Computed values

Crystal	Space group	Method	Remark	Result
monoclinic K₂Ag₂ThTe₄	C2/m	r2SCAN+rVV10	-	calculated least direct gap 0.88 eV; calculated band gap with spin-orbit coupling 0.82 eV
Ti3MoC3	Cmcm	r²SCAN	-	absorption of a small sphere in water (400 to 700 nm) 12 μm²/μm³; absorption of a small sphere in water (700 to 1350 nm) 5.4 μm²/μm³
monoclinic Ra₂TcF₈	C2/m	HSE06	-	calculated band gap 4.3 eV
cubic HfTaW₄	F4̄3m	r²SCAN	-	mean Bader basin volume (Hf) 13.7 Å³; mean Bader basin volume (Ta) 16.5 Å³; mean Bader basin volume (W) 19.0 Å³
tetragonal Ti₅In₂Al	I4/mmm	r²SCAN	-	nearest neighbours (Ti–Al) 2.87 Å; nearest neighbours (Ti–Ti) 2.87 Å; nearest neighbours (In–In) 2.90 Å
orthorhombic Na₂LiInP₂	Ibam	r2SCAN + SOC	-	valence spin splitting 0.00 meV; valence spin splitting coefficient α 0.00 eV Å; conduction spin splitting 0.00 meV; conduction spin splitting coefficient α 0.00 eV Å
monoclinic Ti₂AsSe₆	C2/m	r2SCAN+rVV10	-	bulk modulus 35 GPa
monoclinic TlGe₃Br₇	C2/m	r2SCAN+rVV10	-	calculated band gap 1.9 eV
tetragonal Ca₂GaAl	P4/mmm	r²SCAN	-	plasma frequency 6.04 eV; rms Fermi velocity 8.86 ×10⁵ m/s; resistivity times mean free path 12.4 ×10⁻¹⁶ Ω m²; lowest plasma frequency 5.96 eV; highest plasma frequency 6.09 eV; resistivity times mean free path along best axis 12.1 ×10⁻¹⁶ Ω m²
monoclinic Y₆Sb₃TeSe₂	C2/m	r2SCAN+rVV10	-	resistivity times mean free path along worst axis 25.1 ×10⁻¹⁶ Ω m²
tetragonal Sr₃Cu₂Fe₂O₅S₂	I4/mmm	r²SCAN	-	electron mass (in the ab plane) 14 m_e
TaMnSi	Amm2	r²SCAN	-	volume 14 Å³/atom
Ca2Au12Zn5	R-3m	r²SCAN	-	nearest neighbours (Au–Zn) 2.62 Å; nearest neighbours (Zn–Zn) 2.69 Å; nearest neighbours (Ca–Au) 3.25 Å
tetragonal Cu₂MgAlTe₄	I4̄2m	r2SCAN+rVV10	-	volume 28 Å³/atom
cubic TiIr₂Zn	Fm3̄m	r²SCAN	-	mean Bader basin volume (Ti) 8.4 Å³; mean Bader basin volume (Ir) 19.0 Å³; mean Bader basin volume (Zn) 9.9 Å³
monoclinic FeCoAs₄	P2/m	r²SCAN	metallic, and in good metals electrons carry most of the heat	bulk over shear modulus 1.23; longitudinal sound speed 6.11 km/s; transverse sound speed 3.82 km/s; mean sound speed 4.20 km/s; Debye temperature 504 K; minimum lattice thermal conductivity 1.2 W/(m K)
Hf2Pd2Cu2InAl	P-4m2	r²SCAN	-	unscreened plasma energy of free electrons 4.03 eV; least unscreened plasma energy over polarisations 3.80 eV; lowest plasmon 13.61 eV; plasmonic quality −ε1/ε2 at 633 nm 0.25; sunlight absorbed by an opaque piece 48 %; daylight through a 10 nm film 38 %
tetragonal CaCeH₅	I4₁md	r²SCAN	-	energy of formation -0.6 eV/atom
tetragonal Ba₂Ag₄GeBi₃	P4̄m2	r2SCAN+rVV10	-	states at the Fermi level per eV per atom of its element (Ba 5d) 0.29; states at the Fermi level per eV per atom of its element (Ag 4d) 0.094; states at the Fermi level per eV per atom of its element (Ge 4s) 0.030; states at the Fermi level per eV per atom of its element (Ge 4p) 0.71; states at the Fermi level per eV per atom of its element (Bi 6s) 0.020; states at the Fermi level per eV per atom of its element (Bi 6p) 0.58
tetragonal Ba₂Sc₂Bi₂S	I4/mmm	r2SCAN+rVV10	-	field gradient Vzz (S) 1.01 ×10²¹ V/m²; field gradient's asymmetry (S) 0.00; quadrupole coupling size (S) 1.70 MHz; highest NQR line (S) 0.849 MHz
triclinic C₁₅H₁₀BrFO	P1̄	r2SCAN+rVV10	-	quadrupole coupling size (Br) 549 MHz; highest NQR line (Br) 275 MHz; field gradient Vzz (F) 27.1 ×10²¹ V/m²; field gradient's asymmetry (F) 0.21
tetragonal FePd₄Zn₃	P4/mmm	r²SCAN	-	states at the Fermi level per eV per atom of its element (Fe 3d) 1.39; states at the Fermi level per eV per atom of its element (Pd 4d) 0.16; states at the Fermi level per eV per atom of its element (Zn 3d) 0.006
Cs3Ca2PaS6	C2/m	r2SCAN+rVV10	-	mean Bader basin volume (Cs) 35.7 Å³; mean Bader basin volume (Ca) 13.7 Å³; mean Bader basin volume (Pa) 18.8 Å³; mean Bader basin volume (S) 33.2 Å³
cubic Sr₂ZrIrO₆	Fm3̄m	HSE06	-	calculated band gap 0.0 eV